DFT (r2SCAN) predicts that V4AuSiC2 [P-6m2] has a V–C nearest-neighbor distance of 1.99 Å, a V–Si nearest-neighbor distance of 2.55 Å and a V–Au nearest-neighbor distance of 2.81 Å.